Calculated properties

Ga2TeSe (Cm, #8), freestanding sheet, number of layers: 2 by PBE+D3(BJ) (remark: doubtful) => ionization potential 5.04 eV
Ta2O5(010) surface (Pmmn, #59), film 6.6 angstroms in thickness by PBEsol => ionization potential 5.51 eV
In3Al2GaN6(010) surface (Cm, #8), film 5.0 angstroms in thickness by PBEsol => ionization potential 5.08 eV
InSbSe2Te, tin at the antimony position in a sheet, 14.3% Sn doping by HSEsol (remark: doubtful: the step to a band edge, which was taken from another method's bands, may not hold here) => ionization potential 5.70 eV